a 3-atom Ag nanocluster on the clean (101̄0) face of wurtzite-type ZnO (lowest form found, unreacted with the surface) was studied in r2SCAN+rVV10 (remark: this method missed its lab check), where its per-atom dissociation energy of the supported cluster into isolated adatoms equals 0.73 eV, its binding energy of one atom to the rest of the adsorbed cluster, relative to an isolated adatom (positive if bound) equals 0.63 eV, its energy per atom relative to the bulk metal equals 1.09 eV and its binding energy per atom relative to free atoms (positive = bound) equals 2.09 eV.
Within r2SCAN with HSE06 band edges, a Zn-on-Sr substitution in cubic SrTiO₃ (Pm3̄m) (with the pure elements as reservoirs) (remark: not checked against measurements) is found to have an energy of defect formation with the Fermi level at the gap centre of 5.36 eV and a stable charge state q at midgap EF of 0.00 e.